compound & space group & case & theory & result \\
\hline
SnI2O3S2 & P3_121 & - & HSE06+D3(BJ) & calculated band gap 1.8 eV \\
Mg4BC & P3m1 & - & hybrid DFT (HSE06) & density of states within about 0.4 eV of the Fermi level 0.249 states/eV per atom \\
Sn2Si5C & P3m1 & - & DFT (r2SCAN) & lattice constant a 3.854 Å; lattice constant c 12.98 Å; density 3.877 g/cm³; mean distance to the nearest neighbour 2.266 Å \\
ε-nickel nitride & - & ε_[1-100] = -0.5%, uniaxial & DFT (PBEsol) & density of states within about 0.2 eV of the Fermi level 0.597 states/eV per atom; energy relative to the unstrained cell 0.149 meV/atom; uniaxial stress, positive in tension -1.018 GPa \\